First-principles data

[r²SCAN+rVV10] RuAsSe (P21): density = 8.04 g/cm³, energy above competing phases = 31 meV/atom, cohesive energy = 4.68 eV/atom [lab value: RuAsSe (arsenopyrite type, P21/c): density = 8.11 g/cm³ (298 K, X-ray density)]
[r²SCAN+U+rVV10] MnZrCl4 (P3m1): volume = 21.9 Å³ per atom